Calculated properties

- WC (tungsten monocarbide) (R3m): r2SCAN (remark: the crystal is unstable) reaction exothermicity with solid nickel 0.04 eV per Ni atom
- W2ReC3 (P-6m2): r2SCAN (remark: the crystal is unstable) reaction exothermicity with solid nickel 1.29 eV per Ni atom
- diamond (carbon): r2SCAN reaction exothermicity with solid nickel 0.00 eV per Ni atom, weight gain in the first step of nickel uptake 0.0 %
- AlTaO4 (aluminum orthotantalate) (P2/c): r2SCAN reaction exothermicity with solid nickel 0.00 eV per Ni atom, weight gain in the first step of nickel uptake 0.0 %
- ScAlO3 perovskite (Pnma): r2SCAN reaction exothermicity with solid nickel 0.00 eV per Ni atom, weight gain in the first step of nickel uptake 0.0 %